Calculations on a sheet of ordered MoS1.5Se0.5 (-0.5% biaxial strain in its plane) with LDA (remark: doubtful) yield an ionization potential (IP) of 5.77 eV.
Calculations on a sheet of H2MnO2 (-1% biaxial strain in its plane) with GGA-PBEsol yield an ionization potential (IP) of 1.71 eV.
Calculations on a sheet of ZnWO4 (+2% biaxial strain in its plane) with GGA-PBEsol yield an ionization potential (IP) of 7.62 eV.
Calculations on a sheet of Bi5SbS9 with HSE03 yield an ionization potential (IP) of 6.51 eV.
Calculations on a sheet of Hf4ZrS10 with HSE06@PBE yield an ionization potential (IP) of 6.80 eV.
Calculations on a sheet of WMoS4 (+1% biaxial strain in its plane) with HSE06 yield an ionization potential (IP) of 6.25 eV.
Calculations on a sheet of MoO3 (+2% biaxial strain in its plane) with GGA-PBEsol yield an ionization potential (IP) of 8.61 eV.
Calculations on a sheet of ScIn2SbSe2Te4 (on the lattice of Bi2ScSbSe2Te4) with GGA-PBE (remark: doubtful) yield an ionization potential (IP) of 5.53 eV.